compound; system; method; remark; thermochemical threshold at 0 K [eV]
the gas-phase dissociative electron attachment e⁻ + RuOBr → RuBr⁻ + O; -; r²SCAN-D4//ωB97X-D3(BJ); "not checked against measurements; a ground state's spin is unsure"; 3.62
the gas-phase dissociative electron attachment e⁻ + SiFClBr2 → SiFClBr⁻ + Br; -; PBE0-D3(BJ)//ωB97X-D3(BJ); not checked against measurements; 1.13
the gas-phase dissociative ionization e⁻ + MoMeCl3 → MoMeCl2⁺ + Cl + 2 e⁻; -; ωB97M-V//ωB97X-D3(BJ); not checked against measurements; 12.15
the gas-phase dissociative electron attachment e⁻ + SiCl3Br → SiCl3⁻ + Br; -; CCSD(T)//ωB97X-D3(BJ); not checked against measurements; 1.00
the gas-phase dissociative ionization e⁻ + SnH2(thf) → SnH(thf)⁺ + H + 2 e⁻; thf: tetrahydrofuran; CCSD(T)//ωB97X-D3(BJ); not checked against measurements; 8.50
gas-phase electron-impact dissociative ionization e + RuO2 → RuO⁺ + O + 2e; -; ωB97M-V//ωB97X-D3(BJ); "not checked against measurements; unsure, as CCSD(T) disagrees; a ground state's spin is unsure"; 13.56
the gas-phase dissociative ionization e⁻ + AsO2H → As(O)H + O⁺ + 2 e⁻; -; CCSD(T)//ωB97X-D3(BJ); not checked against measurements; 17.17
Cl atom elimination from SiHFCl upon gas-phase electron capture to leave the SiHF⁻ anion; -; r²SCAN-D4//ωB97X-D3(BJ); not checked against measurements; 2.78
the gas-phase dissociative electron attachment e⁻ + BCl2(NEtMe) → BCl(NEtMe) + Cl⁻; -; B2GP-PLYP-D3(BJ)//ωB97X-D3(BJ); not checked against measurements; 1.58
gas-phase dissociative electron attachment e⁻ + InH(OiPr) → InH + OiPr⁻; -; ωB97M-V//ωB97X-D3(BJ); not checked against measurements; 0.14
reaction H2NCH2CH2NH2(g) + e⁻ → NH2CH2CH2NH⁺(g, rearranged) + H⁻(g) + e⁻; parent molecule: ethylenediamine; r²SCAN-D4//ωB97X-D3(BJ); not checked against measurements; 8.47
gas-phase ion-pair formation e⁻ + AlF3(py) → AlF2(py)⁺ + F⁻ + e⁻; py: pyridine; B2GP-PLYP-D3(BJ)//ωB97X-D3(BJ); not checked against measurements; 9.29
the gas-phase dissociative electron attachment e⁻ + VOBr2 → VOBr⁻ + Br; -; r²SCAN-D4//ωB97X-D3(BJ); not checked against measurements; 1.88
the gas-phase dissociative ionization e⁻ + SnHF2 → SnHF + F⁺ + 2 e⁻; -; r²SCAN-D4//ωB97X-D3(BJ); not checked against measurements; 21.23
gas-phase dissociative electron attachment e⁻ + InH(NMe2) → In(NMe2) + H⁻; -; PBE0-D3(BJ)//ωB97X-D3(BJ); not checked against measurements; 0.47
gas-phase dissociative electron attachment e⁻ + Zn(OH)(hfac) → Zn(OH)⁻ + hfac; hfac: hexafluoroacetylacetonato; r²SCAN-D4//ωB97X-D3(BJ); not checked against measurements; 2.73
gas-phase EI fragmentation pathway IrOCl4 + e⁻ → IrCl4 + O⁺ + 2e⁻; -; B2GP-PLYP-D3(BJ)//ωB97X-D3(BJ); not checked against measurements; 16.92
gas-phase dissociative ionization e⁻ + AlMeI2 → AlMeI⁺ + I + 2 e⁻; -; r²SCAN-D4//ωB97X-D3(BJ); not checked against measurements; 10.27
gas-phase dissociative ionization e⁻ + Fe(C4H6)(CO)2 → Fe(CO)2 + 1,3-C4H6⁺ + 2 e⁻; ligand: butadiene; ωB97M-V//ωB97X-D3(BJ); "not checked against measurements; a ground state's spin is unsure"; 10.70
the gas-phase dissociative electron attachment e⁻ + VO2Cl → VOCl + O⁻; -; ωB97M-V//ωB97X-D3(BJ); "not checked against measurements; unsure, as CCSD(T) disagrees"; 3.47
dissociative ionization of gaseous Pt(PF3)2 to Pt(PF3)⁺ + PF3 + 2e⁻ by electron impact; -; B2GP-PLYP-D3(BJ)//ωB97X-D3(BJ); not checked against measurements; 10.83
OsOF2 + F⁻ channel of DEA to gaseous OsOF3; -; r²SCAN-D4//ωB97X-D3(BJ); not checked against measurements; 0.75
gas-phase ion-pair formation e⁻ + AsN → As⁻ + N⁺ + e⁻; parent molecule: arsenic mononitride; CCSD(T)//ωB97X-D3(BJ); not checked against measurements; 18.54
dissociative electron attachment to gas-phase FeI2(CO) producing FeI2⁻ and CO; -; r²SCAN-D4//ωB97X-D3(BJ); not checked against measurements; -1.47
the gas-phase dissociative ionization e⁻ + CF3CHFCHF2 → CHF2CHF + CF3⁺ + 2 e⁻; parent molecule: 1,1,1,2,3,3-hexafluoropropane; CCSD(T)//ωB97X-D3(BJ); -; 13.12
gas-phase dissociative electron attachment e⁻ + BCl2(SMe) → BCl(SMe)⁻ + Cl; -; CCSD(T)//ωB97X-D3(BJ); not checked against measurements; 3.87
gas-phase electron-impact dissociative ionization GeI + e⁻ → I⁺ + Ge + 2e⁻; -; B2GP-PLYP-D3(BJ)//ωB97X-D3(BJ); "not checked against measurements; an atom's spin-orbit lowering may be too small"; 13.18
the gas-phase dissociative electron attachment e⁻ + C2H3F → C2H3⁻ + F; parent molecule: fluoroethylene; PBE0-D3(BJ)//ωB97X-D3(BJ); not checked against measurements; 4.72
dissociative ionization of gaseous BH3(NH3) to BH3⁺ + NH3 + 2e⁻ by electron impact; -; CCSD(T)//ωB97X-D3(BJ); not checked against measurements; 13.11
gas-phase dissociative electron attachment e⁻ + InCl(NMe2) → In(NMe2)⁻ + Cl; -; PBE0-D3(BJ)//ωB97X-D3(BJ); not checked against measurements; 2.30
gas-phase dissociative electron attachment e⁻ + In(C5Me5)Me → InMe⁻ + C5Me5; -; B2GP-PLYP-D3(BJ)//ωB97X-D3(BJ); not checked against measurements; 1.01
electron-induced ion-pair dissociation of gaseous FNO2 into O⁻ and a weakly bound FNO⁺ complex; -; r²SCAN-D4//ωB97X-D3(BJ); not checked against measurements; 14.02